Computed values

PET-MAD-S 1.6 (machine-learned potential) predicts that K2PbSnGeTe4 [Cm] (remark: without LO-TO splitting) has a top optical phonon of 187 cm-1.

HSE06 gives IrCo2Cu2Al [Imm2] (remark: doubtful; without LO-TO splitting) a top optical phonon of 339 cm-1.

r2SCAN+D3(BJ) predicts that CB4Cl6O [R3m] (at 0.5 GPa) (remark: without LO-TO splitting) has a top optical phonon of 2199 cm-1.

N12 gives Y3SiN [Pm-3m] (remark: without LO-TO splitting) a top optical phonon of 485 cm-1.

HSE06 gives NbPt3 [Pm-3m] (remark: without LO-TO splitting) a top optical phonon of 168 cm-1.

SevenNet-0 (machine-learned potential) gives TiCuSi [P6_3/mmc] (remark: without LO-TO splitting) a top optical phonon of 326 cm-1.

PET-OMat-S (machine-learned potential) predicts that Al8P5As3 [Amm2] (remark: without LO-TO splitting) has a top optical phonon of 444 cm-1.

PET-OMAD-S (machine-learned potential) gives BeCdPb2As4 [I-4] (remark: without LO-TO splitting) a top optical phonon of 495 cm-1.

PBEsol predicts that PbTiH4 [R-3m] (remark: without LO-TO splitting) has a top optical phonon of 1450 cm-1.

MACE-MPA-0 (machine-learned potential) gives ScPO4 (scandium phosphate) [P6_222] (remark: without LO-TO splitting) a top optical phonon of 1126 cm-1.

LDA gives ZrGa6 [Fm-3m] (remark: without LO-TO splitting) a top optical phonon of 259 cm-1.

SevenNet-l3i5 (machine-learned potential) gives NbRuCo [P6_3/mmc] (remark: without LO-TO splitting) a top optical phonon of 226 cm-1.

SevenNet-l3i5 (machine-learned potential) predicts that Sc4As3S [Cmmm] (remark: without LO-TO splitting) has a top optical phonon of 239 cm-1.

PET-OMat-S (machine-learned potential) predicts that TaNb5W4Al2 [I4mm] (remark: without LO-TO splitting) has a top optical phonon of 315 cm-1.

SevenNet-0 (machine-learned potential) gives Be3ZnS2Te2 [P3m1] (remark: without LO-TO splitting) a top optical phonon of 536 cm-1.

PBEsol gives α-manganese(II) sulfate (-1.2% biaxial strain in the (001) plane) (remark: without LO-TO splitting) a top optical phonon of 1203 cm-1.

SevenNet-l3i5 (machine-learned potential) predicts that Cs3TeO3F3 [R3] (remark: without LO-TO splitting) has a top optical phonon of 735 cm-1.

MACE-MPA-0+D3(BJ) (machine-learned potential) predicts that Cs4CrS4 [I-42m] (remark: without LO-TO splitting) has a top optical phonon of 406 cm-1.

MACE-MPA-0+D3(BJ) (machine-learned potential) gives Na2TlNbO4 [I-42m] (remark: without LO-TO splitting) a top optical phonon of 750 cm-1.

PET-OMat-S (machine-learned potential) gives Fe4Co8Ga3Si [Pm-3m] (remark: without LO-TO splitting) a top optical phonon of 328 cm-1.

PET-OMat-S (machine-learned potential) predicts that Mg2Cd2ZnS5 [Imm2] (remark: without LO-TO splitting) has a top optical phonon of 385 cm-1.

CHGNet 0.3.0 (machine-learned potential) gives Cu2NiSn [P4/mmm] (-3% uniaxial strain along [110]) (remark: without LO-TO splitting) a top optical phonon of 194 cm-1.

PBEsol gives Hg2SiS4 [I-42m] (remark: without LO-TO splitting) a top optical phonon of 514 cm-1.

PET-OMat-S (machine-learned potential) gives Al2SbAs [R-3m] (remark: without LO-TO splitting) a top optical phonon of 374 cm-1.

PBEsol gives Cs2Zn2SbP [P-6m2] (remark: without LO-TO splitting) a top optical phonon of 243 cm-1.

rVV10 predicts that C4H10F4GeS2 [P21/c] (remark: without LO-TO splitting) has a top optical phonon of 3104 cm-1.

SevenNet-0 (machine-learned potential) predicts that Pb2CdSeO6 [Fm-3m] (remark: without LO-TO splitting) has a top optical phonon of 654 cm-1.

EAM (force field) predicts that Ti5Cu3Pt2 [P3m1] (remark: without LO-TO splitting) has a top optical phonon of 279 cm-1.

PET-OMat-S (machine-learned potential) gives Sc6IrCo [I4/mmm] (remark: without LO-TO splitting) a top optical phonon of 251 cm-1.

MACE-MPA-0 (machine-learned potential) predicts that Ir5Pt3 [I-4m2] (remark: without LO-TO splitting) has a top optical phonon of 169 cm-1.

MACE-MPA-0 (machine-learned potential) gives AuNi4 [Immm] (remark: without LO-TO splitting) a top optical phonon of 239 cm-1.

SevenNet-l3i5 (machine-learned potential) predicts that FeCoPdNi [P2/m] (remark: without LO-TO splitting) has a top optical phonon of 296 cm-1.